r²SCAN+rVV10 predicts that a full inhibitor layer of (dimethylamino)dimethyl(octyl)silane (bound by SiMe2(nOct)(NMe2) → SiC12H28N* + ½ H2) on bare Ru(0001) (1.57 nm² cell, 1.9 molecules per nm²) (remark: a molecule has in effect broken; other bonds change too) has a diameter of the widest opening once the most weakly held molecule is removed of 2.0 Å.